Simulation summary

| Compound | Case | Method | Remark | Lower bound on log10 of the oxidized Mo:HfO$_{2}$ uptake-rate ratio at 250 °C | Lower bound on log10 of the oxidized Mo:HfO$_{2}$ uptake-rate ratio at 400 °C | Lower bound on log10 of the oxidized Mo:HfO$_{2}$ uptake-rate ratio at 550 °C | Upper bound of the log10 uptake-rate ratio of oxidised Mo to HfO$_{2}$ at 250 °C | Upper bound of the log10 uptake-rate ratio of oxidised Mo to HfO$_{2}$ at 400 °C | Upper bound of the log10 uptake-rate ratio of oxidised Mo to HfO$_{2}$ at 550 °C |
|---|---|---|---|---|---|---|---|---|---|
| amorphous MoO$_{3}$ surface (4.1 OH nm⁻²) representing the native oxide on Mo relative to the amorphous HfO$_{2}$ surface (6.7 OH nm⁻²) | initial uptake of MoO2Cl2 after the inhibitor butylphosphonic acid (100 Pa; a full layer wherever it stays), 10 Pa precursor partial pressure | transition-state theory on HSE06-D3(BJ)//r²SCAN+rVV10 (no better than guessing on published processes) | r2SCAN+rVV10 missed its lab check on sticking probabilities; first steps on ideal surfaces, not a film's selectivity; one patch of a glass that a learned potential made; the limits are for a further step that takes 1 s or no time; this approach missed its lab check on selectivity; uptake on HfO2 is rough; uptake on oxidised Mo is rough | 0.8 | 0.6 | 0.4 | 2.9 | 2.1 | 1.7 |